* Ag2In2TeSe3 in C2, Te on Se's site, site 4c at 0.25 0.27 0.74, in the growth that favours it most: r²SCAN+rVV10 with HSE06 band edges defect formation energy of the 0 charge state for E_F at the valence band edge 0.03 eV
* rhombohedral ZnAlAsSe in R3m, No. 160, C_{As} center, in the growth that favours it most: r²SCAN with HSE06 band edges defect formation energy of the 0 charge state for E_F at the valence band edge 2.44 eV, defect formation energy of the -1 charge state for E_F at the valence band edge 2.52 eV
* orthorhombic silver tantalum sulfide AgTaS₃ in Cmcm, No. 63, P_{S} center, site 8f at 0 0.33 0.57, in the growth that favours it most: r²SCAN with HSE06 band edges (remark: further charges may be stable) defect formation energy of the +2 charge state for E_F at the valence band edge 2.51 eV, defect formation energy of the +1 charge state for E_F at the valence band edge 1.76 eV, defect formation energy of the -1 charge state for E_F at the valence band edge 2.43 eV
* InAl3As4 in P-43m, As vacancy, in the growth that favours it most: r²SCAN with HSE06 band edges defect formation energy of the +3 charge state for E_F at the valence band edge 1.68 eV, defect formation energy of the +2 charge state for E_F at the valence band edge 1.97 eV, defect formation energy of the +1 charge state for E_F at the valence band edge 1.96 eV, defect formation energy of the 0 charge state for E_F at the valence band edge 3.15 eV, defect formation energy of the -1 charge state for E_F at the valence band edge 4.46 eV, defect formation energy of the -2 charge state for E_F at the valence band edge 6.22 eV
* trigonal yttrium scandium nitride YSc₂N₃ in P3̄m1, No. 164, Ho_{Y} center, in the growth that favours it most: r²SCAN with HSE06 band edges defect formation energy of the 0 charge state for E_F at the valence band edge 0.01 eV
* monoclinic calcium hafnium zirconium nitride Ca₃HfZr₂N₆ in C2/m, No. 12, V_{Ca} center, site 2a at 0 0 0, in the growth that favours it most: r²SCAN with HSE06 band edges (remark: further charges may be stable) defect formation energy of the +2 charge state for E_F at the valence band edge 3.80 eV, defect formation energy of the +1 charge state for E_F at the valence band edge 4.57 eV, defect formation energy of the -2 charge state for E_F at the valence band edge 4.18 eV
* cubic magnesium titanium oxide Mg₆TiO₈ in Fm3̄m, No. 225, N_{O} center, site 24e at 0.23 0 0, in the growth that favours it most: r²SCAN with HSE06 band edges defect formation energy of the +3 charge state for E_F at the valence band edge 1.25 eV, defect formation energy of the +2 charge state for E_F at the valence band edge 1.08 eV, defect formation energy of the +1 charge state for E_F at the valence band edge 1.62 eV, defect formation energy of the 0 charge state for E_F at the valence band edge 2.89 eV, defect formation energy of the -1 charge state for E_F at the valence band edge 5.18 eV
* 1T-zirconium(IV) sulfide, N_{S} center, in the growth that favours it most: r²SCAN+rVV10 with HSE06 band edges defect formation energy of the +1 charge state for E_F at the valence band edge 2.17 eV, defect formation energy of the 0 charge state for E_F at the valence band edge 2.00 eV, defect formation energy of the -1 charge state for E_F at the valence band edge 2.03 eV
* hexagonal La₃AgSiSe₇ in P6₃, No. 173, Al_{Si} center, in the growth that favours it most: r²SCAN with HSE06 band edges (remark: further charges may be stable) defect formation energy of the +1 charge state for E_F at the valence band edge 0.70 eV, defect formation energy of the 0 charge state for E_F at the valence band edge 0.60 eV, defect formation energy of the -1 charge state for E_F at the valence band edge 0.82 eV
* CdAlAsSe in R3m, As on Se's site, in the growth that favours it most: r²SCAN+rVV10 with HSE06 band edges (remark: further charges may be stable) defect formation energy of the +1 charge state for E_F at the valence band edge 1.12 eV, defect formation energy of the 0 charge state for E_F at the valence band edge 0.81 eV, defect formation energy of the -1 charge state for E_F at the valence band edge 1.52 eV
* orthorhombic BaB₂Se₄ in Cccm, No. 66, V_{Se} center, site 8k at 0.25 0.25 0.14, in the growth that favours it most: r²SCAN+rVV10 with HSE06 band edges (remark: further charges may be stable) defect formation energy of the +2 charge state for E_F at the valence band edge 1.09 eV, defect formation energy of the +1 charge state for E_F at the valence band edge 2.11 eV, defect formation energy of the 0 charge state for E_F at the valence band edge 3.08 eV
* tetragonal copper gallium aluminum telluride Cu₂GaAlTe₄ in I4̄, No. 82, Cu_{Ga} center, in the growth that favours it most: r²SCAN+rVV10 with HSE06 band edges (remark: further charges may be stable) defect formation energy of the -2 charge state for E_F at the valence band edge 1.61 eV
* monoclinic titanium tin oxide TiSn₉O₂₀ in C2/m, No. 12, N_{O} center, site 4i at 0.06 0 0.25, in the growth that favours it most: r²SCAN with HSE06 band edges (remark: further charges may be stable) defect formation energy of the 0 charge state for E_F at the valence band edge 2.83 eV, defect formation energy of the -1 charge state for E_F at the valence band edge 4.99 eV
* monoclinic actinium bismuth sulfide AcBi₃S₆ in P2₁/m, No. 11, Zr_{Ac} center, in the growth that favours it most: r²SCAN+rVV10 with HSE06 band edges defect formation energy of the +2 charge state for E_F at the valence band edge 0.22 eV, defect formation energy of the +1 charge state for E_F at the valence band edge 0.14 eV, defect formation energy of the 0 charge state for E_F at the valence band edge 2.17 eV
* tetragonal thorium nitride iodide in P4/nmm, No. 129, O_{N} center, in the growth that favours it most: r²SCAN+rVV10 with HSE06 band edges defect formation energy of the +1 charge state for E_F at the valence band edge -3.29 eV, defect formation energy of the 0 charge state for E_F at the valence band edge 0.38 eV
* orthorhombic distrontium silicide in Pnma, No. 62, Na_{Sr} center, site 4c at 0.15 0.25 0.58, in the growth that favours it most: r²SCAN with HSE06 band edges defect formation energy of the 0 charge state for E_F at the valence band edge 0.98 eV, defect formation energy of the -1 charge state for E_F at the valence band edge 1.00 eV